DFT results

According to RPBE//rev-vdW-DF2, the reaction Si(CH3)2(N(C(CH3)(NCH3))(CH3))* → Me-amd* + Si(CH3)2* on Ru(0001) (Me-amd: N,N'-dimethylacetamidinate) (remark: not checked against measurements) has a reaction energy for separately adsorbed reactants and products of -0.52 eV. At the r2SCAN+rVV10 level, the reaction O-[C8H11O2Si]* + Ru(EtCp)2 → O-Ru(EtCp)* + [C8H11O2Si]EtCp (Ru(EtCp)2 = bis(ethylcyclopentadienyl)ruthenium) at a full inhibitor layer of trimethoxy(phenyl)silane (bound by SiPh(OMe)3 + H* → SiC8H11O2* + CH4O; 2.1 per nm²), less one molecule per cell, on a-SiO2 (4.1 OH/nm²) (1.45 nm² of surface per supercell) (remark: not checked against measurements; one patch of a glass that a learned potential made; the reference layer relaxed to a lower form; the slab has a lower form) shows a ΔE_rxn (separated reactants → adsorbed products) of 2.99 eV and an E(separated products) − E(separated reactants) of 3.77 eV. According to optB88-vdW//rev-vdW-DF2, the reaction Ta(NH3)Br4* → Ta(HBr)(NH2)Br3* on N-terminated ε-TaN(10-11) (remark: this method puts whole depositions too far uphill) has a reaction energy for separately adsorbed reactants and products of 1.27 eV. According to optB88-vdW//rev-vdW-DF2, the loss of one F atom from adsorbed SiH2F to the Mo(111) surface, leaving SiH2* and F* (remark: not checked against measurements) has a reaction energy for separately adsorbed reactants and products of -0.17 eV. According to RPBE//rev-vdW-DF2, the decomposition of adsorbed cyclo[CH(SiCl2)CHCHCHCH] to surface-bound cyclopentadienyl and SiCl2 on the silicon-terminated (021) face of C49-TiSi2 (lattice constants a < c < b) (remark: not checked against measurements) has a reaction energy for separately adsorbed reactants and products of -0.07 eV. According to rev-vdW-DF2//r2SCAN+rVV10, the etch step *PtF4 + *F → PtF5(g) (the Pt is an adatom, and takes F from the terrace) on Pt(111) with 0.9 F per nm² on its terrace (1.07 nm² cell) (remark: not checked against measurements; its electronic state is in doubt; the initial surface has a lower form; the open-shell product is less sure) has a ΔE_r for forming the separated products of 3.56 eV. At the RPBE//r2SCAN+rVV10 level, the etch step *RhBr2 + *Br → RhBr3(g) (the Rh is an adatom, and takes Br from the terrace) on Rh(111) at a terrace loading of 4.0 Br/nm² (periodic surface cell, 0.99 nm² in area) (remark: not checked against measurements; its electronic state is in doubt; r2SCAN+rVV10's magnetism here may be an artefact) shows a reaction energy with the product kept adsorbed in its lowest-energy geometry found of -0.18 eV. At the r2SCAN+rVV10//rev-vdW-DF2 level, cyclo[CH(O)CHCHCHCHCHCHCH]* → cyclo[CHCHCHCHCHCHCHCH]* + O* on Cu(111) (remark: not checked against measurements) shows a reaction energy for separately adsorbed reactants and products of -0.80 eV. According to HSE06-D3(BJ)//r2SCAN+rVV10, the etch step (*Si)2SiCl2 → the surface without it + SiCl2(g) (SiCl2 leaving; once the site has reacted with 1 HCl) on Si(100)-(2×1):H with one H on each dimer atom (periodic surface cell, 1.18 nm² in area) (remark: r2SCAN+rVV10 missed its lab check on desorption) has a ΔE_r for forming the separated products of 3.75 eV and a reaction energy of the product desorption step of 0.60 eV. According to rev-vdW-DF2//r2SCAN+rVV10, the reaction O-[C4H12NSi]* + Hf(MeCp)2Me(OMe) → O-Hf(MeCp)2(OMe)* + [C4H12NSi]Me (Hf(MeCp)2Me(OMe) = methoxo(methyl)bis(methylcyclopentadienyl)hafnium) at a full inhibitor layer of bis(dimethylamino)dimethylsilane (bound by SiMe2(NMe2)2 + H* → SiC4H12N* + C2H7N; 1.7 per nm²), less one molecule per cell, on a-HfO2 (6.7 OH/nm²) (1.19 nm² of surface per supercell) (remark: not checked against measurements; one patch of a glass that a learned potential made; other bonds change too) has a ΔE_rxn (separated reactants → adsorbed products) of -1.16 eV and an E(separated products) − E(separated reactants) of -0.23 eV. At the optB88-vdW//rev-vdW-DF2 level, CH3C(O)CHC(CH2)O(ads) → CH3C(O)CHCCH2(ads) + O(ads) on Si-terminated NiSi2(111) (remark: not checked against measurements) shows a reaction energy for separately adsorbed reactants and products of 0.07 eV.